crystal, space group, system, functional, density of states within about 0.4 eV of the Fermi level [states/eV per atom]
Co2Ga2Ge, #164, "thallium-for-gallium substitution, 1 out of 12", HSE06, 0.453
Nb12MoAl3, #47, -, optB88-vdW, 1.003